Computed values

crystal	symmetry	case	method	remark	result
CaAl$_{2}$As$_{2}$O$_{7}$	R32	-	r²SCAN	-	specific heat capacity at constant volume c$_{V}$ (T = 298 K) 0.602 kJ/(kg K)
Ta$_{5}$Ge$_{3}$	I4/mcm	300 K	r²SCAN	metallic, and in good metals electrons carry most of the heat; the lattice part leaves out scattering by electrons, so may be too high	Wiedemann–Franz estimate of κ$_{e}$ at T = 300 K 22 W m⁻¹ K⁻¹; phononic part of the thermal conductivity for heat flow along the crystallographic a axis 9.8 W m⁻¹ K⁻¹; κ$_{lat}$ (b axis) 9.8 W m⁻¹ K⁻¹; lattice thermal conductivity along [001] 7.9 W m⁻¹ K⁻¹
Zn$_{2}$SeS	R3m	-	r²SCAN	-	specific heat capacity at constant volume c$_{V}$ (T = 298 K) 0.382 kJ/(kg K)
TlC$_{3}$H$_{2}$Se	P-1	electrons in the conduction band	HSE06 + spin-orbit coupling	-	thermopower S with 1e+18 carriers/cm³ at 300 K -443 μV K⁻¹; thermopower S with 1e+19 carriers/cm³ at 300 K -253 μV K⁻¹; thermopower S with 1e+20 carriers/cm³ at 300 K -116 μV K⁻¹; thermopower S with 1e+21 carriers/cm³ at 300 K -57 μV K⁻¹